Computed values

1. amorphous InGaZnO4, O atom (neighbours Zn at 1.97 Å (which has 4 O), Zn at 2.04 Å (3 O), Zn at 2.07 Å (4 O), In at 2.13 Å (5 O); 2.78 Å from the defect) at an O vacancy (charge 0; the missing O was bonded to 1 Ga and 2 Zn; nearest metals Zn at 1.6 Å, Ga at 1.7 Å, Zn at 1.8 Å, Zn at 2.7 Å and Zn at 3.3 Å): LAK ΔSCF on r²SCAN geometries (remark: not checked against measurements; a learned potential made the glass) O 1s BE shift vs. mean O BE of the defect-free film 0.38 eV